First-principles data

Compound, Case, Method, Remark, E_ad (negative values indicate attraction to the surface) [eV]
hexafluorobutadiene adsorbed on α-cristobalite SiO2(101) with 2.4 OSiMe3 and 2.4 OH per nm², "intact molecule, surface coverage 0.61 nm^-2", rev-vdW-DF2//r2SCAN+rVV10, "not checked against measurements; one of several forms of this termination; at best metastable, as a reacted form is lower in r2SCAN+rVV10", -0.40
"Si(nPr)Cl3 adsorbed on Si(100)-(2×1), with one Cl on each dimer atom", "coverage 0.85 per nm², intact", RPBE-D3//r2SCAN+rVV10, not checked against measurements, -0.38
"SnI4 adsorbed on hydroxylated α-Al2O3(0001), with 15.3 bridging OH per nm²", "coverage 0.73 per nm², intact", HSE06-D3//r2SCAN+rVV10, not checked against measurements, -1.00